Computed values

Crystal; Symmetry; System; Functional; Remark; Result; measured
Tl2OsCl3Br3; Fmm2; +3.6% biaxial strain parallel to (001); DFT-PBEsol; -; "DOS near EF (about ±0.2 eV) 0.511 states/eV per atom; spin polarization near the Fermi level -95.26 %; maximum local spin moment 1.252 Bohr magnetons; energy difference ΔE with respect to the unstrained lattice 4.138 meV/atom; mean in-plane stress σ∥ (positive = tensile) 0.661 GPa"; -
Zr2TiO6; P-3m1; -; PET-MAD-S 1.6+D3(BJ) (machine-learned potential); -; cell volume per atom 10 Å^3/atom; -
Ta2WMoSe8; P3m1; -; DFT (LDA); doubtful: it includes the strain energy of another functional's geometry; heat of formation -0.7 eV/atom; -
tantalum diselenide (TaSe2); -; isolated sheet, in the unit cell of TaS2; DFT-PBEsol; -; DOS near EF (about ±0.2 eV) 0.617 states/eV per atom; -
GeSi3O8; C2; in the unit cell of SnSi3O8; DFT (LDA); -; calculated minimum direct energy gap 4.644 eV; -
CoNiRhAl; I-4m2; -; DFT-PBEsol; -; cell volume per atom 12 Å^3/atom; -
Ba3SnTi2O9; P4/mmm; ε_[001] = -1.6%, uniaxial; DFT-PBE; -; "energy difference ΔE with respect to the unstrained lattice 2.650 meV/atom; axial stress under uniaxial loading (tensile positive) -3.806 GPa"; -
PbSrTi2O6; Fm-3m; -; DFT-PBEsol; -; "lowest q = 0 optical phonon frequency ν_opt (minus sign if imaginary) -115.7 1/cm; mean electronic dielectric constant ε∞ 7.492; zero-frequency electronic refractive index (directional average) 2.737; double refraction (ne − no) 0.000"; Pb0.5Sr0.5TiO3 (alloy): refractive index = 2.27 (film, at 532 nm)
Si5C3Ge2; I-4m2; -; DFT-r2SCAN; -; cell volume per atom 14 Å^3/atom; -
CsReN2F2; C2/c; ε_[100] = -2%, uniaxial; DFT-PBEsol; -; calculated minimum direct energy gap 1.036 eV; -
NaFeTlO3; Fddd; -; PBE+U; -; cell volume per atom 13 Å^3/atom; -
Sb2O2ClBr; -; isolated sheet, in-plane uniaxial ε = +4.8%, ⊥ shortest lattice translation; DFT-PBEsol; -; calculated VBM–CBM gap 1.8 eV; -